Within r²SCAN+rVV10, Al,W co-doped antipolar orthorhombic Pbca Hf$_{0.5}$Zr$_{0.5}$O$_2$ with 12.5% Al and 6.25% W on the cation sites (fully relaxed Hf$_{13}$Zr$_{13}$Al$_4$W$_2$O$_{64}$ supercell, one special quasi-random structure) is found to have a volume per cation of 32.31 Å³.
Within r²SCAN+rVV10, cation–anion codoped Pca2₁ Hf$_{0.5}$Zr$_{0.5}$O$_2$ (La on 6.25% of cation sites, Cl on 3.12% of anion sites) (zero stress, single Hf$_{15}$Zr$_{15}$La$_2$O$_{62}$Cl$_2$ SQS, homogeneous polarization switching via the tetragonal phase) (remark: the tetragonal structure is distorted) is found to have a V$_{TS}$ per cation of 35.72 Å³ and a calculated bandgap energy (at the transition state) of 4.3 eV.
zb-AlN:Li,Ta with Li on 12.5% and Ta on 12.5% of cation sites (fully relaxed Al$_{36}$Li$_6$Ta$_6$N$_{48}$ supercell, one special quasi-random structure) was studied in r²SCAN+rVV10, where its volume per cation equals 21.93 Å³.
Within r²SCAN+rVV10, Al$_{0.67}$Sc$_{0.33}$N with dual cation substitution by Zn (8.33%) and Hf (8.33%) in the layered-hexagonal (h-BN-type) phase, layers held planar (fully relaxed Al$_{24}$Sc$_{16}$Hf$_4$Zn$_4$N$_{48}$ supercell, one special quasi-random structure) is found to have a volume per cation of 22.88 Å³ and an axial ratio of 1.258.
Within r²SCAN+rVV10, polar orthorhombic (Pca21) Hf$_{0.5}$Zr$_{0.5}$O$_2$ (in-plane lattice fixed to the polar phase's (011) plane at -3% biaxial strain, most stable orientation of this phase, one Hf$_{16}$Zr$_{16}$O$_{64}$ special quasirandom structure) is found to have a volume per cation of 32.46 Å³ and an average in-plane normal stress, (σ$_1$ + σ$_2$)/2, tension positive of -12.2 GPa.
Within r²SCAN+rVV10, wz-ZnS (stress-free, uniform polarization reversal through the layered hexagonal structure) is found to have a V$_{TS}$ per cation of 38.91 Å³, a transition-state c/a ratio of 1.464 and a calculated bandgap energy (at the transition state) of 1.8 eV.
Within r²SCAN+rVV10, non-polar orthorhombic (Pbcn) HfO2 with Mg on 6.25% of the cation sites and Mo on 6.25% of the cation sites (stress-free, one quasi-random Hf28Mg2Mo2O64 cell) is found to have a volume per cation of 36.05 Å³.
wz-AlN:Mg,Zr with 8.33% Mg and 8.33% Zr as percentages of all cation sites ((0001) layer, -3% biaxial strain, one quasi-random Al$_{40}$Mg$_4$Zr$_4$N$_{48}$ structure, lowest polarization-inversion path found with no constraint on the path, 48 formula units) was studied in r²SCAN+rVV10, where its V$_{TS}$ per cation equals 21.37 Å³, its transition-state c/a ratio equals 1.691 and its calculated bandgap energy (at the transition state) equals 2.3 eV.
Within r²SCAN+rVV10, Hf$_{0.5}$Zr$_{0.5}$O$_2$ (polar orthorhombic Pca2₁) doped with Ca on 6.25% of the cation sublattice and charge-balanced by vacancies on 3.12% of O sites (Hf$_{15}$Zr$_{15}$Ca$_2$O$_{62}$ SQS (one configuration), (111) film strained biaxially by 0%, collective polarization reversal, anions crossing the cation planes, Pbcm-mediated) is found to have a V$_{TS}$ per cation of 33.40 Å³ and a calculated bandgap energy (at the transition state) of 3.8 eV.
Within r²SCAN+rVV10, polar orthorhombic (Pca21) ZrO2 with uncompensated vacancies on 3.12% of the O sites ((111) film at -2% biaxial strain, Zr32O62 cell, uniform polarization reversal through the tetragonal structure) is found to have a V$_{TS}$ per cation of 33.45 Å³ and a calculated bandgap energy (at the transition state) of 1.3 eV.
Within r²SCAN+rVV10, antipolar orthorhombic Pbca HfO$_2$ with a thulium cation fraction of 12.5% and a compensating oxygen-vacancy concentration of 3.12% of O sites (fully relaxed Hf$_{28}$Tm$_4$O$_{62}$ supercell, one special quasi-random structure) is found to have a volume per cation of 33.63 Å³.
wurtzite Al$_{0.67}$Sc$_{0.33}$N alloyed with Y at 16.7% of the cation sites (biaxially strained (0%) (0001) film, single Al$_{24}$Sc$_{16}$Y$_8$N$_{48}$ SQS, coherent polarization reversal through the layered hexagonal phase) was studied in r²SCAN+rVV10, where its V$_{TS}$ per cation equals 23.29 Å³, its transition-state c/a ratio equals 1.364 and its calculated bandgap energy (at the transition state) equals 1.4 eV.
wurtzite ZnO alloyed with Be at 25% of the cation sites (biaxially strained (-3%) (0001) film, single Zn$_{36}$Be$_{12}$O$_{48}$ SQS, coherent polarization reversal through the layered hexagonal phase) was studied in r²SCAN+rVV10 (remark: the band's highest image may be no saddle), where its V$_{TS}$ per cation equals 21.84 Å³, its transition-state c/a ratio equals 1.876 and its calculated bandgap energy (at the transition state) equals 1.9 eV.
antipolar orthorhombic (Pbca) Hf0.5Zr0.5O2 with uncompensated vacancies on 3.12% of the O sites (clamped to the polar phase's (111) plane at +2% biaxial strain, in its own lowest orientation, one quasi-random Hf16Zr16O62 cell) was studied in r²SCAN+rVV10, where its volume per cation equals 34.02 Å³ and its average in-plane normal stress, (σ$_1$ + σ$_2$)/2, tension positive equals 8.2 GPa.
ZrO$_2$:(La,V) in the polar Pca2₁ phase, on 3.12% and 3.12% of cation sites respectively (cell relaxed to zero stress, single Zr$_{30}$LaVO$_{64}$ SQS, all units switched together through Pbcm, oxygen penetrating the cation planes) was studied in r²SCAN+rVV10, where its V$_{TS}$ per cation equals 33.30 Å³ and its calculated bandgap energy (at the transition state) equals 2.1 eV.